Computed values

monoclinic HfO2 (P21/c), Sn on Hf's site next to Sn on Hf's site, charge +1, spin 1/2, about C1 symmetry, nucleus: Sn with 6 O at 2.03 to 2.20 Å, part of the defect, 3.88 Å from the atom with the most spin by PBEsol on HSE06 geometries (remark: the isotropic part lacks core polarization) → isotropic component of the tin-119 hyperfine tensor 35.0 MHz, ¹¹⁹Sn dipolar hyperfine coupling T (A∥ = a_iso + 2T) 0.54 MHz
rutile SnO2 (P42/mnm), Al on Sn's site next to Al on Sn's site, charge -1, spin 1/2, about Cs symmetry, nucleus: Sn with 6 O at 2.05 to 2.11 Å, 3.55 Å from the atom with the most spin by DFT-HSE06 (remark: the isotropic part lacks core polarization) → isotropic component of the tin-119 hyperfine tensor 12.8 MHz, ¹¹⁹Sn dipolar hyperfine coupling T (A∥ = a_iso + 2T) -0.54 MHz